Mn2Fe3Co (P4/nmm), transition: Néel | PBE force theorem | Curie-Weiss temperature ΘCW from force-theorem exchange parameters: 501 K
KNaBi2O4 (C2) | DFT (r2SCAN) | net magnetic moment μ: 0.00 μ_B/atom
K6Mg5(CO3)8 (R-3m) | r2SCAN+rVV10 | compression modulus: 78 GPa
Cs2BaF4 (I-42d) | hybrid DFT (HSE06) | calculated smallest valence-to-conduction band separation at the same k-point: 8.13 eV | density: 5.09 g cm⁻³ | energy relative to competing phases: 76 meV per atom